Computed values

| Formula | Space group | System | Theory | Remark | Result |
|---|---|---|---|---|---|
| InAs (indium arsenide) | F-43m, No. 216 | under uniaxial tension along [221], all other stress components relaxed | r2SCAN | - | energy relative to the unstrained structure at 15% tensile strain 135.6 meV per atom; energy relative to the unstrained structure at 17.5% tensile strain 174.7 meV per atom; energy relative to the unstrained structure at 20% tensile strain 215.0 meV per atom; energy relative to the unstrained structure at 22.5% tensile strain 255.1 meV per atom; energy relative to the unstrained structure at 25% tensile strain 292.2 meV per atom |
| W5Si3 (pentatungsten trisilicide) | I4/mcm, No. 140 | W5Si3-type phase, stretched in the [001] direction under uniaxial stress conditions | r2SCAN | past the first instability in r2SCAN | energy relative to the unstrained structure at 22.5% tensile strain 390.3 meV per atom; energy relative to the unstrained structure at 25% tensile strain 450.2 meV per atom; energy relative to the unstrained structure at 27.5% tensile strain 510.8 meV per atom; energy relative to the unstrained structure at 30% tensile strain 572.2 meV per atom; energy relative to the unstrained structure at 32.5% tensile strain 634.4 meV per atom; energy relative to the unstrained structure at 35% tensile strain 697.3 meV per atom |
| CdTe (cadmium telluride) | F-43m, No. 216 | uniaxial deformation normal to the (111) planes, Poisson effect suppressed | r2SCAN | - | energy relative to the unstrained structure at 15% tensile strain 129.8 meV per atom; energy relative to the unstrained structure at 18% tensile strain 166.2 meV per atom |
| SiC | F-43m | in shear on (110) along [1-10], other stresses relaxed | r2SCAN | - | deformation energy (21% strain in shear) 189.9 meV per atom; deformation energy (24.5% strain in shear) 255.1 meV per atom; deformation energy (28% strain in shear) 329.1 meV per atom; deformation energy (31.5% strain in shear) 412.1 meV per atom; deformation energy (35% strain in shear) 504.2 meV per atom; deformation energy (38.5% strain in shear) 603.2 meV per atom |
| CoAl (cobalt aluminide) | Pm-3m, No. 221 | compressive loading in the [100] direction, uniaxial stress state | r2SCAN | run without spin, though a magnetic state lies lower at the highest stress; past the first instability in r2SCAN | stored elastic energy at 8% strain in compression 83.9 meV per atom; stored elastic energy at 10% strain in compression 138.5 meV per atom; stored elastic energy at 12% strain in compression 211.4 meV per atom; stored elastic energy at 14% strain in compression 305.3 meV per atom; stored elastic energy at 16% strain in compression 423.3 meV per atom; stored elastic energy at 18% strain in compression 569.2 meV per atom |